compound; case; theory; remark; result
amorphous indium zinc oxide with an atomic In:Zn ratio of 1:1; "O atom (bonded to 2 In and 1 Zn; 3.68 Å from the defect) at an O vacancy (charge 0; the missing O was bonded to 3 In; nearest metals In at 2.0 Å, In at 2.3 Å, In at 2.6 Å, Zn at 3.2 Å and Zn at 3.3 Å)"; HSE06 on r2SCAN geometries; "such values missed their lab check; a learned potential made the glass; it may ionize in a larger cell"; NQCC C_Q for ¹⁷O 5.31 MHz
amorphous gallium zinc oxide with an atomic Ga:Zn ratio of 1:1; "O atom (bonded to 2 Ga and 1 Zn; to 2 Ga and 2 Zn without the defect; 2.29 Å from the defect) at an O vacancy (charge +2; the missing O was bonded to 2 Ga and 2 Zn; nearest metals Ga at 2.2 Å, Zn at 2.4 Å, Zn at 2.5 Å, Ga at 2.6 Å and Ga at 3.2 Å)"; LAK on r2SCAN geometries; "such values missed their lab check; a learned potential made the glass"; NQCC C_Q for ¹⁷O 4.87 MHz
amorphous gallium zinc oxide with an atomic Ga:Zn ratio of 5:1; O atom (bonded to 2 Ga and 1 Zn at 1.87 to 1.92 Å), sample 4, generated by quenching, no defect introduced; r2SCAN with semicore states; "such values missed their lab check; a learned potential made the glass"; NQCC C_Q for ¹⁷O 5.34 MHz
amorphous In-Ga-Zn oxide (In:Ga:Zn = 3:2:1); "O atom (bonded to 1 In, 1 Ga and 1 Zn; 3.44 Å from the defect) at an O vacancy holding one H (charge -1; as H on metal; the missing O was bonded to 2 In, 1 Ga and 1 Zn; nearest metals Ga at 2.1 Å, In at 2.1 Å, Zn at 2.5 Å, In at 2.5 Å and In at 3.6 Å)"; HSE06 on r2SCAN geometries; "such values missed their lab check; a learned potential made the glass; metals trap two of the electrons, and in HSE06 such forms are almost never as stable as charge +1; includes a lasting rearrangement of the glass"; NQCC C_Q for ¹⁷O 5.61 MHz
amorphous In-Ga-Zn oxide (In:Ga:Zn = 2:1:3); "O atom (bonded to 2 In and 2 Zn; 3.32 Å from the defect) at an O vacancy (charge +2; the missing O was bonded to 2 In and 1 Zn; nearest metals Zn at 2.1 Å, In at 2.4 Å, In at 2.8 Å, Zn at 3.1 Å and Zn at 3.1 Å)"; r²SCAN; "such values missed their lab check; a learned potential made the glass; includes a lasting rearrangement of the glass"; "NQCC C_Q for ¹⁷O 2.18 MHz; EFG asymmetry parameter η 0.32"
amorphous indium gallium zinc oxide with an atomic ratio of In:Ga:Zn = 4:1:1; "O atom (bonded to 2 In, 1 Ga and 1 Zn; 2.83 Å from the defect) at an O vacancy holding one H (charge +1; as H on metal; the missing O was bonded to 3 In; nearest metals In at 2.1 Å, In at 2.2 Å, In at 2.9 Å, In at 3.7 Å and In at 3.7 Å)"; HSE06 on r2SCAN geometries; "such values missed their lab check; a learned potential made the glass"; NQCC C_Q for ¹⁷O 2.82 MHz
amorphous gallium zinc oxide with an atomic Ga:Zn ratio of 2:1; "O atom (bonded to 3 Ga; 2.77 Å from the defect) at an O vacancy holding one H (charge +1; as H on metal; the missing O was bonded to 2 Ga and 1 Zn; nearest metals Ga at 1.6 Å, Zn at 2.4 Å, Ga at 2.4 Å, Ga at 3.1 Å and Ga at 3.1 Å)"; HSE06 on r2SCAN geometries; "such values missed their lab check; a learned potential made the glass"; NQCC C_Q for ¹⁷O 6.22 MHz
amorphous InGaZnO4 (cooled at 3 K/ps); "O atom (bonded to 2 In, 1 Ga and 1 Zn; 2.57 Å from the defect) at an O vacancy holding one H (charge -1; as H on metal; the missing O was bonded to 1 In, 1 Ga and 1 Zn; nearest metals Ga at 1.6 Å, In at 1.9 Å, Zn at 1.9 Å, Ga at 3.2 Å and In at 3.5 Å)"; LAK on r2SCAN geometries; "such values missed their lab check; a learned potential made the glass; metals trap two of the electrons, and in HSE06 such forms are almost never as stable as charge +1; includes a lasting rearrangement of the glass"; NQCC C_Q for ¹⁷O 5.73 MHz
amorphous gallium zinc oxide with an atomic Ga:Zn ratio of 1:5; "O atom (bonded to 4 Zn; to 5 Zn without the defect; 3.94 Å from the defect) at interstitial H (charge -1; as a hydroxyl; nearest metals Zn at 2.4 Å, Zn at 2.5 Å, Zn at 2.5 Å, Zn at 2.8 Å and Zn at 3.1 Å)"; LAK on r2SCAN geometries; "such values missed their lab check; a learned potential made the glass; it may ionize in a larger cell; metals trap two of the electrons, and in HSE06 such forms are almost never as stable as charge +1; the sign means little, as η is near 1"; NQCC C_Q for ¹⁷O 3.27 MHz
amorphous In-Ga-Zn oxide (In:Ga:Zn = 1:1:2); "O atom (of a hydroxyl; neighbours Zn at 1.94 Å (which has 4 O), Zn at 2.07 Å (4 O), In at 2.30 Å (6 O); H at 0.985 Å; 0.99 Å from the defect) at an O vacancy holding two H (charge +2; as one H on metal and a hydroxyl; the missing O was bonded to 2 In and 2 Zn; nearest metals Zn at 1.9 Å, In at 2.2 Å, In at 2.5 Å, Zn at 2.6 Å and Ga at 3.3 Å)"; HSE06 on r2SCAN geometries; "such values missed their lab check; a learned potential made the glass"; "NQCC C_Q for ¹⁷O -4.64 MHz; EFG asymmetry parameter η 0.48"
amorphous indium gallium oxide with an atomic In:Ga ratio of 2:1; "O atom (bonded to 3 In; 3.31 Å from the defect) at an O vacancy (charge 0; the missing O was bonded to 1 In and 2 Ga; nearest metals Ga at 1.5 Å, In at 2.1 Å, Ga at 2.1 Å, In at 3.0 Å and In at 3.5 Å)"; HSE06 on r2SCAN geometries; "such values missed their lab check; a learned potential made the glass"; NQCC C_Q for ¹⁷O 4.34 MHz
amorphous indium gallium zinc oxide with an atomic ratio of In:Ga:Zn = 2:1:1; "O atom (bonded to 1 In, 1 Ga and 1 Zn; 2.91 Å from the defect) at an O vacancy with one H 3.1 Å away (charge -1; as H on metal; the missing O was bonded to 1 Ga and 2 Zn; the metals nearest to the vacant site are Zn at 1.6 Å, Ga at 1.6 Å, Zn at 2.2 Å, Zn at 2.6 Å and In at 3.3 Å)"; HSE06 on r2SCAN geometries; "such values missed their lab check; a learned potential made the glass; the structure isn't a minimum in HSE06; it may ionize in a larger cell; metals trap two of the electrons, and in HSE06 such forms are almost never as stable as charge +1"; NQCC C_Q for ¹⁷O 4.52 MHz
amorphous indium gallium zinc oxide with an atomic ratio of In:Ga:Zn = 1:1:4; "O atom (bonded to 2 In and 2 Zn; 3.14 Å from the defect) at an O vacancy (charge 0; the missing O was bonded to 1 In and 3 Zn; nearest metals Zn at 1.5 Å, Zn at 1.6 Å, Zn at 1.6 Å, In at 2.4 Å and Zn at 3.6 Å)"; HSE06 on r2SCAN geometries; "such values missed their lab check; a learned potential made the glass"; NQCC C_Q for ¹⁷O -1.59 MHz
amorphous indium zinc oxide with an atomic In:Zn ratio of 1:2; "O atom (bonded to 1 In and 3 Zn; 3.84 Å from the defect) at interstitial H (charge -1; as a hydroxyl; nearest metals Zn at 2.4 Å, Zn at 2.4 Å, Zn at 2.4 Å, Zn at 2.4 Å and In at 2.5 Å)"; LAK on r2SCAN geometries; "such values missed their lab check; a learned potential made the glass; it may ionize in a larger cell; metals trap two of the electrons, and in HSE06 such forms are almost never as stable as charge +1"; NQCC C_Q for ¹⁷O -2.15 MHz
amorphous Ga-Zn oxide (Ga:Zn = 1:2); "O atom (bonded to 2 Ga and 2 Zn; to 2 Ga and 1 Zn without the defect; 3.79 Å from the defect) at an O vacancy (charge +2; the missing O was bonded to 2 Ga and 1 Zn; nearest metals Zn at 2.8 Å, Ga at 2.9 Å, Ga at 3.0 Å, Zn at 3.0 Å and Ga at 3.3 Å)"; r²SCAN; "such values missed their lab check; a learned potential made the glass; includes a lasting rearrangement of the glass"; "NQCC C_Q for ¹⁷O 3.25 MHz; EFG asymmetry parameter η 0.38"
amorphous indium gallium zinc oxide with an atomic ratio of In:Ga:Zn = 5:1:6; "O atom (bonded to 4 Zn; 3.54 Å from the defect) at an O vacancy (charge +2; the missing O was bonded to 1 In and 2 Zn; nearest metals In at 2.2 Å, Zn at 2.7 Å, Zn at 2.8 Å, Zn at 2.8 Å and Zn at 3.0 Å)"; LAK on r2SCAN geometries; "such values missed their lab check; a learned potential made the glass; includes a lasting rearrangement of the glass"; NQCC C_Q for ¹⁷O -1.70 MHz
amorphous In-Ga-Zn oxide (In:Ga:Zn = 2:3:1); "O atom (of a hydroxyl; neighbours Ga at 1.86 Å (which has 4 O), In at 2.11 Å (6 O); H at 1.023 Å; 1.02 Å from the defect) at interstitial H (charge +1; as a hydroxyl; nearest metals Ga at 2.3 Å, In at 2.6 Å, In at 2.7 Å, In at 2.9 Å and In at 2.9 Å)"; r²SCAN; "such values missed their lab check; a learned potential made the glass"; "NQCC C_Q for ¹⁷O 6.04 MHz; EFG asymmetry parameter η 0.20"
amorphous indium gallium oxide with an atomic In:Ga ratio of 1:2; "O atom (bonded to 3 In and 1 Ga; 3.24 Å from the defect) at interstitial H (charge -1; as a hydroxyl; nearest metals In at 2.5 Å, In at 2.5 Å, Ga at 2.5 Å, Ga at 2.6 Å and In at 2.6 Å)"; r²SCAN; "such values missed their lab check; a learned potential made the glass; metals trap two of the electrons, and in HSE06 such forms are almost never as stable as charge +1; the sign means little, as η is near 1"; "NQCC C_Q for ¹⁷O 3.67 MHz; EFG asymmetry parameter η 0.96"
amorphous-phase Ga2O3; O atom (bonded to 3 Ga at 1.85 to 1.88 Å) (the higher in coupling of 2 such), sample 8, generated by quenching, no defect introduced; LAK on r2SCAN geometries; "such values missed their lab check; a learned potential made the glass"; NQCC C_Q for ¹⁷O 5.01 MHz
amorphous indium zinc oxide with an atomic In:Zn ratio of 5:1; O atom (bonded to 3 In and 1 Zn at 2.00 to 2.22 Å), sample 7, generated by quenching, no defect introduced; LAK on r2SCAN geometries; "such values missed their lab check; a learned potential made the glass"; NQCC C_Q for ¹⁷O 1.40 MHz
amorphous indium gallium oxide with an atomic In:Ga ratio of 1:5; O atom (bonded to 1 In and 2 Ga at 1.83 to 2.07 Å), sample 5, generated by quenching, no defect introduced; r2SCAN with semicore states; "such values missed their lab check; a learned potential made the glass"; NQCC C_Q for ¹⁷O 5.49 MHz
amorphous indium gallium oxide with an atomic In:Ga ratio of 1:1; "O atom (bonded to 1 In and 2 Ga; 3.82 Å from the defect) at an O vacancy (charge +2; the missing O was bonded to 1 In and 2 Ga; nearest metals Ga at 1.8 Å, In at 1.9 Å, Ga at 2.9 Å, Ga at 3.2 Å and In at 3.7 Å)"; HSE06 on r2SCAN geometries; "such values missed their lab check; a learned potential made the glass"; NQCC C_Q for ¹⁷O 5.35 MHz
amorphous indium gallium zinc oxide with an atomic ratio of In:Ga:Zn = 1:4:1; O atom (bonded to 1 In and 2 Ga at 1.86 to 2.13 Å), sample 5, generated by quenching, no defect introduced; LAK on r2SCAN geometries; "such values missed their lab check; a learned potential made the glass"; NQCC C_Q for ¹⁷O 4.82 MHz
amorphous indium gallium zinc oxide with an atomic ratio of In:Ga:Zn = 1:3:2; "O atom (bonded to 1 In, 2 Ga and 1 Zn; 3.54 Å from the defect) at interstitial H (charge +1; as a hydroxyl; nearest metals Ga at 2.4 Å, Ga at 2.5 Å, Ga at 2.5 Å, Zn at 2.6 Å and In at 3.1 Å)"; HSE06 on r2SCAN geometries; "such values missed their lab check; a learned potential made the glass"; NQCC C_Q for ¹⁷O 1.82 MHz
amorphous indium zinc oxide with an atomic In:Zn ratio of 2:1; "O atom (bonded to 2 In and 2 Zn; 2.94 Å from the defect) at an O vacancy holding two H (charge 0; as two H on metals; the missing O was bonded to 3 In and 1 Zn; nearest metals In at 2.0 Å, In at 2.1 Å, In at 2.4 Å, Zn at 2.7 Å and In at 3.3 Å)"; LAK on r2SCAN geometries; "such values missed their lab check; a learned potential made the glass"; NQCC C_Q for ¹⁷O -2.73 MHz
amorphous indium gallium zinc oxide with an atomic ratio of In:Ga:Zn = 3:1:1; "O atom (bonded to 1 In, 1 Ga and 1 Zn; 3.58 Å from the defect) at an O vacancy (charge 0; the missing O was bonded to 4 In; nearest metals In at 1.9 Å, In at 2.3 Å, In at 2.6 Å, In at 2.6 Å and In at 2.8 Å)"; LAK on r2SCAN geometries; "such values missed their lab check; a learned potential made the glass; it may ionize in a larger cell"; NQCC C_Q for ¹⁷O 4.40 MHz
amorphous indium gallium zinc oxide with an atomic ratio of In:Ga:Zn = 2:2:1; "O atom (bonded to 2 In and 1 Ga; 3.51 Å from the defect) at interstitial H (charge +1; as a hydroxyl; nearest metals In at 2.7 Å, Zn at 2.9 Å, In at 3.0 Å, Zn at 3.0 Å and In at 3.0 Å)"; HSE06 on r2SCAN geometries; "such values missed their lab check; a learned potential made the glass; includes a lasting rearrangement of the glass"; NQCC C_Q for ¹⁷O 5.15 MHz
amorphous indium zinc oxide with an atomic In:Zn ratio of 1:5; "O atom (bonded to 4 Zn; 3.71 Å from the defect) at an O vacancy (charge +2; the missing O was bonded to 2 In and 2 Zn; nearest metals Zn at 2.0 Å, In at 2.4 Å, Zn at 2.6 Å, In at 2.9 Å and Zn at 3.3 Å)"; HSE06 on r2SCAN geometries; "such values missed their lab check; a learned potential made the glass"; NQCC C_Q for ¹⁷O -2.38 MHz
amorphous indium gallium oxide with an atomic In:Ga ratio of 3:1; O atom (bonded to 3 In and 1 Ga at 1.86 to 2.39 Å), sample 7, generated by quenching, no defect introduced; LAK on r2SCAN geometries; "such values missed their lab check; a learned potential made the glass"; NQCC C_Q for ¹⁷O -3.84 MHz
amorphous indium gallium zinc oxide with an atomic ratio of In:Ga:Zn = 5:1:3; O atom (bonded to 2 In and 2 Zn at 1.93 to 2.28 Å), sample 5, generated by quenching, no defect introduced; r2SCAN with semicore states; "such values missed their lab check; a learned potential made the glass"; NQCC C_Q for ¹⁷O 4.19 MHz